1. [TaO(C5H7O2)2(OH)] in water, octahedral, singlet, ligand bound by 4 carbonyl O; ligand, in any protonation state: acetylacetonate: B3LYP-D4/C-PCM with 12 explicit outer waters mean bond length from Ta to the ligand's carbonyl O 2.101 Å, mean bond length from Ta to oxo 1.798 Å, mean bond length from Ta to hydroxide 1.927 Å, number of hydrogen bonds donated to the outer waters 1, number of hydrogen bonds accepted from the outer waters 5